{"compound": "(314̄1) boundary between twin-related grains of close-packed hexagonal Zr", "method": "r²SCAN", "remark": "this method missed its lab check; a lower structure may exist; may depend on the cell's size", "EGB [J/m2]": 0.504, "excess volume per unit area [angstrom]": 0.09}
{"compound": "(001)-oriented tetragonal SrTiO₃ with a clean SrO-terminated surface", "system": "etch step CF4(g) → CF3 (on 1 O and 1 Sr) + F (on 4 Sr and 1 Ti) (CF4 breaking its C-F bond), 1.21 nm² cell", "method": "transition-state theory on RPBE//r2SCAN+rVV10", "remark": "not checked against measurements", "log10 of the reaction rate per free site (s⁻¹) from the gas at 1 Torr and 25 °C": -29.4, "log10 of the reaction rate per free site (s⁻¹) from the gas at 1 Torr and 250 °C": -15.8, "log10 of the reaction rate per free site (s⁻¹) from the gas at 1 Torr and 600 °C": -8.2}
{"compound": "Bi adatom on free-standing O-doped 1H-MoS₂ monolayer (one upper-face S replaced by O)", "method": "r2SCAN+rVV10", "remark": "not checked against measurements; assumes that the spin changes freely", "energy barrier for penetration through the sheet from above, measured from the landing site [eV]": 7.51, "activation energy for passing through the sheet from below, starting from the landing site [eV]": 7.35}
{"compound": "Ag3 cluster adsorbed on clean MgO(100)", "system": "lowest form found, unreacted with the surface", "method": "rev-vdW-DF2", "remark": "the same calculation in r2SCAN+rVV10 missed its lab check", "cluster binding energy per atom vs. separated adatoms on the surface (positive = bound) [eV]": 0.75, "energy to remove one atom from the cluster as an isolated adatom [eV]": 0.70, "per-atom energy with the bulk metal as zero [eV]": 1.45, "average energy per atom needed to remove all atoms of the cluster from the surface to vacuum as free atoms [eV]": 1.32}
{"compound": "sandwich of non-crystalline Al₂O₃ between TaN(001) slabs (oxygen content raised by 4.8 atoms per nm²)", "system": "Al atom (bonded to 4 O at 1.74 to 1.79 Å; 3.6 Å into the amorphous Al2O3 from the electrode's outer plane) in a stack", "method": "PBEsol ΔSCF on r2SCAN geometries", "remark": "atoms' shifts narrowly missed their lab check; one small model of the interface; the stack has a lower, rebuilt form; the shift's zero is unsure by a few tenths of an eV; the frozen core made Al's shifts 12% off in test molecules", "Al 2p peak shift toward higher binding energy from the average position in a-Al₂O₃ at 3 to 5.5 Å from the metal surface [eV]": -0.49, "initial-state component of the Al 2p BE shift (vs. mean BE 3–5.5 Å from the metal in a-Al₂O₃) [eV]": -0.47, "final-state screening component of the Al 2p XPS shift relative to the mean line 3–5.5 Å into the amorphous Al₂O₃ from the metal [eV]": -0.02}
{"compound": "gas-phase dissociative ionization e⁻ + MoCl2(NCMe)2 → MoCl2(NCMe) + MeCN⁺ + 2 e⁻", "system": "NCMe: acetonitrile", "method": "ωB97M-V//ωB97X-D3(BJ)", "remark": "not checked against measurements", "thermochemical threshold Eth(0 K) [eV]": 12.65}
{"compound": "aqueous-phase deprotonation step [NbO(H₃SiO₄)(OH)₂(H₂O)₂] → [NbO(H₃SiO₄)(OH)₃(H₂O)]⁻ + H⁺", "system": "ligand, in any protonation state: silicate", "method": "ωB97M-V/SMD//B3LYP-D4 with no outer waters and a literature proton hydration energy", "remark": "this method missed its lab check; the method's mean absolute error on like measurements is 4.1 log units", "ionisation constant pKa at 25 °C": 4.6, "ΔG°_rxn(25 °C) [kJ/mol]": 26.4}
{"compound": "w-GaN:Sc with Sc at 41.7% of cation sites", "system": "(0001) film at +2% biaxial strain, one quasi-random Ga28Sc20N48 cell, single domain", "method": "r2SCAN+rVV10", "remark": "not checked against measurements", "C11 [GPa]": 262, "C12 [GPa]": 134, "C13 [GPa]": 123, "C33 [GPa]": 153, "C44 [GPa]": 89}
{"compound": "Si(110) slab with H atoms on the remaining surface sites", "system": "band of the bend of SiH bonded to three Si (4 modes per cell) at the reacting site before the step AsH3(g) → AsH2* + H* (at two bonded surface atoms (bare Si and bare Si)), 1.3 nm² cell", "method": "PBEsol", "remark": "not checked against measurements", "IR intensity per cell from the dynamic dipole normal to the surface [km/mol]": 1.4}
{"compound": "bare AlN(101̄0) surface", "system": "etch step Cl2(g) → Cl (on 1 Al and 1 N) + Cl (on 1 Al) (Cl2 breaking its Cl-Cl bond), 0.93 nm² cell", "method": "r2SCAN+rVV10", "remark": "not checked against measurements", "adsorption energy of the unreacted molecule (negative = exothermic) [eV]": -1.28, "reaction energy ΔEr from the isolated reactants to the product [eV]": -3.23}
{"compound": "Ge(100)-(2×1):H,OH (one of each per dimer, OH at the same end of every dimer in a row)", "system": "band of the skeletal bend at Mo bonded to Cl and three O (the higher in wavenumber of 2 such; one mode per cell) at the reacting site after the step O-H* + MoO2Cl2 → O-MoO2Cl* + HCl, 1.3 nm² cell", "method": "PBEsol", "remark": "not checked against measurements; the product may have lower forms; rough, from few k-points", "infrared intensity per cell, sum of the two in-plane polarizations [km/mol]": 5.0}
{"compound": "amorphous Si3N4 with 4.3 NH2 and 4.3 NH per nm²", "system": "reaction NH2* + Hhfac → hfac* + NH3 (Hhfac = hexafluoroacetylacetone (enol)), 1.16 nm² cell", "method": "r2SCAN+rVV10", "remark": "not checked against measurements; its edge-sharing tetrahedra may be unusually reactive; one patch of a glass that a learned potential made; the slab has a lower form", "reaction energy from the separated reactants to the adsorbed products [eV]": -0.80, "reaction energy including product desorption, relative to the separated reactants [eV]": -0.66, "byproduct desorption energy, E_des [eV]": 0.15}
{"compound": "amorphous InGaZnO4", "system": "O atom (bonded to 2 In, 1 Ga and 1 Zn; 2.82 Å from the defect) at an O vacancy holding two H (charge 0; as two H on metals; the missing O was bonded to 2 In and 1 Zn; nearest metals In at 2.0 Å, In at 2.4 Å, Zn at 3.2 Å, Ga at 3.3 Å and Ga at 3.6 Å)", "method": "HSE06 on r2SCAN geometries", "remark": "such values missed their lab check; a learned potential made the glass", "¹⁷O quadrupole coupling C_Q (eQV_zz/h) [MHz]": 2.03}
{"compound": "oxygen vacancy near the a-Al₂O₃/a-In₃GaZn₂O₈ interface", "system": "1.3 Å into the amorphous In3GaZn2O8 from interface 1, total charge +1, reaction: H in the O vacancy → the vacancy + H on a nearby anion", "method": "r2SCAN + harmonic transition-state theory", "remark": "one path at one site in one model; only H's modes are counted; no tunnelling; not checked against measurements", "forward kinetic isotope effect, kH/kD, at 125 °C": 1.7, "forward kinetic isotope effect, kH/kD, at 400 °C": 1.5, "factor by which the reverse reaction is faster with hydrogen than with deuterium at 125 °C": 3.5, "factor by which the reverse reaction is faster with hydrogen than with deuterium at 400 °C": 2.1}
{"compound": "the reaction Ru(cymene)(chd)* → Ru(cyclo[C(C(CH3)2)CHCHC(CH3)CHCH])(chd)* + H* on Ru(0001) precovered with 0.6 cymene per nm²", "system": "1.59 nm² cell, chd: 1,3-cyclohexadiene, cymene: p-cymene", "method": "rev-vdW-DF2", "remark": "this method missed its lab check on clean surfaces' barriers; any barrier to entering the layer is left out", "transition-state energy relative to the gas-phase reactant [eV]": -1.24}
{"compound": "O atom elimination from RhO(OH)₂ upon gas-phase electron capture to leave the Rh(OH)₂⁻ anion", "method": "B2GP-PLYP-D3(BJ)//ωB97X-D3(BJ)", "remark": "not checked against measurements", "thermochemical threshold Eth(0 K) [eV]": 2.14}
{"compound": "Pt(001)/P4mm-PbTiO₃(001)/Pt(001) junction in short circuit", "system": "17 cation planes thick, ending in PbO, at -3% biaxial strain, fcc Pt strained to fit the film, abrupt single-domain model", "method": "TASK on r2SCAN+rVV10 geometries", "remark": "the same calculation in HSE06 missed its lab check", "φBn at the interface where P points from the electrode into the film [eV]": 2.05, "EC − EF at the interface that the polarisation points towards [eV]": 1.05, "EF − EV at the interface that the polarisation points away from [eV]": 0.55, "hole barrier height for polarization directed toward the interface [eV]": 1.55}
{"compound": "gaseous Rh(CO)(PMe3)", "system": "name: carbonyl(trimethylphosphine)rhodium", "method": "ωB97M-V//ωB97X-D3(BJ)", "Rh 4d AO contribution to the ionized MO (vertical ionization) [%]": 54, "Rh 5s AO contribution to the ionized MO (vertical ionization) [%]": 36, "P 3p AO contribution to the ionized MO (vertical ionization) [%]": 4, "hole-orbital RMS radius (vertical ionisation) [angstrom]": 1.6}
{"compound": "the reactant complex of the gas-phase abstraction Ga(CH3)3 + OH → Ga(CH2)(CH3)2 + H2O", "system": "doublet", "method": "ωB97X-D3(BJ)", "C-H internuclear distance for the bond broken in going from reactants to products [angstrom]": 1.09, "Mayer bond order of the C–H bond broken in the reaction": 0.96, "oxygen–hydrogen distance for the bond that the reaction forms [angstrom]": 3.02, "Mayer bond order of the O–H bond formed in the reaction": 0.00}
{"compound": "Co substituting for Si at the coincidence interface of B20 CoSi(001) with TiN(001)", "system": "one antisite atom per 0.77 nm², matched at 4:9 surface cells, rotated by 0°, TiN strained by -2.4% and -2.4%", "method": "RPBE", "remark": "the same calculation in r2SCAN missed its lab check; an idealized interface, with no sites tried inside the TiN; the interface was relaxed in a higher electronic state; the host has moments that may be an artifact", "change in work of separation per antisite atom from the Rice–Wang model, antisite on the CoSi fracture surface, negative for embrittlement [eV]": 0.76}
{"compound": "C", "space_group": "Fd-3m", "system": "Ca on C's site, charge -2, no free-carrier scattering, 1e20 defects/cm³", "method": "PBEsol (partly with r2SCAN force constants) + T-matrix and Boltzmann transport", "remark": "the same calculation in r2SCAN missed its lab check on dopants that give free carriers; from a small supercell, whose images affect the defect strongly", "LTC at 300 K with the defect modelled solely by its mass difference ΔM [W/(m·K)]": 821, "phonon thermal conductivity at 300 K with defect-induced force-constant changes but no mass difference [W/(m·K)]": 513}
{"compound": "a free-standing (101) film of 7 cation layers cut from polar orthorhombic (Pca21) ZrO2", "system": "polar axis c, bare", "method": "LDA on r2SCAN+rVV10 geometries", "remark": "not checked against measurements", "parent-crystal ΔE vs. bulk monoclinic (P21/c) [meV per cation]": 40.1}
{"compound": "the reaction Al(C2H5)2* + RuCl4* → Al(C2H5)2Cl* + RuCl3* on Al-terminated RuAl(100)", "method": "rev-vdW-DF2", "d(Ru–Cl) at the transition state for the bond being cleaved [angstrom]": 2.73, "d(Al–Cl) at the transition state for the incipient bond [angstrom]": 2.63, "abs(ν_imag) at the TS, rigid slab [cm^-1]": 111, "net charge on the adsorbate at the saddle point (Bader partitioning) [e]": -2.64, "ZPE difference between transition state and initial state [eV]": -0.02}
{"compound": "bare Co(0001) surface", "system": "F atom (in F5Mo; bonded to Mo) of the adsorbed product of the step MoF6 → MoF5* + F*, coverage 1.19 per nm²", "method": "PBEsol ΔSCF on r2SCAN+rVV10 geometries", "remark": "not checked against measurements; the product may have lower forms", "ΔEB(F 1s) relative to Mo-bonded F in MoF₆ gas with the surface's pre-adsorption work function added [eV]": -4.57}